Simulation summary

| formula | method | remark | result |
|---|---|---|---|
| Hf(cyclo[C(CH2)CHCHCHCH])(CH3O)(MeCp)(CH3) adsorbed on Si-terminated HfSi(210) (axes b < c < a) | rev-vdW-DF2 | an adsorbate's ring lies on the surface, and has nearly left its metal | maximum C-C bond length within the adsorbate 1.50 Å; internal Hf-O bond length of the adsorbate 2.20 Å; internal C-O bond length of the adsorbate 1.43 Å |
| TiCpCl adsorbed on Si/Ti-terminated C54-TiSi2(131) (axes a < b < c) | rev-vdW-DF2 | - | maximum C-C bond length within the adsorbate 1.44 Å; internal Ti-Cl bond length of the adsorbate 2.46 Å |
| HfCp2(NH)Cl adsorbed on Hf/N-terminated HfN(100) | rev-vdW-DF2 | - | maximum C-C bond length within the adsorbate 1.46 Å; internal Hf-Cl bond length of the adsorbate 2.83 Å; internal Hf-N bond length of the adsorbate 2.01 Å |